DFT results

| Crystal | Space group | Case | Theory | Remark | Result |
|---|---|---|---|---|---|
| Al4PAs3 | Amm2 | - | HSEsol | - | calculated smallest direct gap 2.058 eV |
| Li2SnWO6 | R3 | - | DFT-PBEsol | doubtful: it includes the strain energy of another functional's geometry | energy of formation -2.09 eV/atom |
| Nb2TaCaO6 | Amm2, #38 | -4.5% biaxial strain in the (100) plane | DFT-PBEsol | - | density of states within about 0.2 eV of the Fermi level 0.449 states/eV per atom; energy relative to the unstrained cell 57.66 meV/atom; mean in-plane stress, positive in tension -16.44 GPa |
| ScAgSe2 | R-3m, #166 | - | DFT-PBE | - | volume 22.3 Å³/atom |
| MgH4O2Cl2 | C2/m, #12 | - | DFT-r2SCAN | - | calculated smallest direct gap 6.138 eV |
| BiSbBr6 | - | 2D sheet | PET-OMat-S (machine-learned potential) | - | energy of formation -0.86 eV/atom |
| AlB2-type NbB2 | P6/mmm | +0.5% uniaxial strain along [1-100] | PET-OMat-S (machine-learned potential) | - | volume 9.4 Å³/atom |
| SiNb2N3 | P-3m1, #164 | - | DFT-PBEsol | - | density of states within about 0.4 eV of the Fermi level 0.326 states/eV per atom |
| Ca3NAs | Pm-3m | on the lattice of Ca3NP | DFT-PBE | - | mean distance to the nearest neighbour 2.559 Å; mean distance from the As site to its 12 nearest neighbours 3.342 Å |
| Cu2AgCo5 | Pm, #6 | -0.8% biaxial strain in the (100) plane | MACE-MPA-0 (machine-learned potential) | - | energy relative to the unstrained cell 1.254 meV/atom; mean in-plane stress, positive in tension -2.090 GPa |
| Ba2PCl | R-3m, #166 | - | HSE06@PBE | - | calculated band gap 1.82 eV |
| Zn3BeS4 | P3m1, #156 | - | DFT-PBE | - | bulk modulus 81 GPa |
| ScAlN2 | C2/m | -1.6% biaxial strain in the (010) plane | DFT-PBE | - | longest distance from N to its first shell of neighbours 2.243 Å; strain normal to the (010) plane 0.703 % |
| NiPtSi2 | Pmn21, #31 | +0.8% biaxial strain in the (100) plane | DFT-PBE | - | lattice constant a 3.482 Å; lattice constant b 5.448 Å; lattice constant c 5.891 Å; density 9.212 g/cm³; mean distance to the nearest neighbour 2.371 Å; shortest distance from Pt to its first shell of neighbours 2.368 Å |
| ScNi5 | P6/mmm | -2.4% uniaxial strain along [0001], other dimensions held | RPBE | - | net moment 0.27 μB/atom |
| Al3P2As | P-3m1, #164 | - | WC | - | calculated band gap 0.00 eV |